Simulation summary

We ran DFT-r2SCAN on Ga₃AlP₂As₂ (space group P3m1) (+1.6% uniaxial deformation along [1-100]) (remark: doubtful) and found that its static dielectric constant is 12.
We ran DFT-r2SCAN on In₂S₂Te (space group I4₁md) and found that its static dielectric constant is 8.
We ran DFT-PBEsol on Mg₂Cd₂Zn₂Se₃S₃ (space group P1) and found that its static dielectric constant is 9.
When RbNaMgO₂ (space group C2/c) (biaxial ε∥ = -1.5%, (001) plane) is calculated with r²SCAN+D3(BJ), the static dielectric constant is 10.
We ran DFT-r2SCAN on ilmenite-type ZnGeO3 (space group R-3) (-1.2% biaxial strain in the (0001) plane) and found that its static dielectric constant is 13.
We ran r²SCAN+D3(BJ)-ATM on FrLaO2 (space group P63/mmc) (on the lattice of FrYO2) and found that its static dielectric constant is 15.
When CsY2TlSe4 (space group P-6m2) is calculated with DFT-PBEsol, the static dielectric constant is 16.
We ran DFT-r2SCAN on Cs₂SnHgCl₆ (space group R-3) and found that its static dielectric constant is 21.
We ran DFT-r2SCAN on ScGaO₂Se (space group P4mm) and found that its static dielectric constant is 14.
When In₂GaAl₂N₅ (space group R3m) is calculated with DFT-r2SCAN (remark: doubtful), the static dielectric constant is 10.
When K2CaZnSTe2 (space group Cm) is calculated with DFT-r2SCAN, the static dielectric constant is 9.
We ran DFT-r2SCAN on Sr₂TlIO₆ (space group R3) and found that its static dielectric constant is 12.
We ran DFT-r2SCAN on potassium indium tungstate (KInW₂O₈) (space group P-3m1) and found that its static dielectric constant is 6.
When BeCd3S4 (space group P-43m) is calculated with DFT-PBEsol, the static dielectric constant is 9.
We ran DFT-r2SCAN on zincblende magnesium sulfide and found that its static dielectric constant is 6. Experiment gives MgS (rock salt, Fm-3m) a static permittivity of 11.
We ran DFT-PBEsol on LiTiRhPb (space group F-43m) (+0.5% uniaxial deformation along [001]) and found that its static dielectric constant is 36.